Calculated properties

[DFT (LDA)] RbF (rubidium fluoride) (F-43m) (remark: doubtful: it includes the strain energy of another functional's geometry): total-energy difference E − E_Pm-3m = 66.67 meV/atom
[DFT (PBEsol)] cubic barium stannate, started as R3m: total-energy difference E − E_Pm-3m = -0.01 meV/atom
[AM05] NaNbO3 (P4mm) (remark: doubtful: it includes the strain energy of another functional's geometry): total-energy difference E − E_Pm-3m = -8.37 meV/atom
[DFT (PBE)] PbZrO3 (lead zirconate) (P4mm): total-energy difference E − E_Pm-3m = -38.17 meV/atom
[DFT (LDA)] rhombohedral LaGaO3 (R-3c) (remark: doubtful: it includes the strain energy of another functional's geometry): total-energy difference E − E_Pm-3m = -45.91 meV/atom
[PW91] orthorhombic barium metaplumbate, started as Imma (remark: doubtful: it includes the strain energy of another functional's geometry): total-energy difference E − E_Pm-3m = -26.93 meV/atom
[DFT (PBE)] cubic SrTiO3 (Pm-3m), started as Pmmm: total-energy difference E − E_Pm-3m = 0.04 meV/atom
[DFT (LDA)] beta-tin silicon (remark: doubtful: it includes the strain energy of another functional's geometry): total-energy difference E − E_Pm-3m = -70.76 meV/atom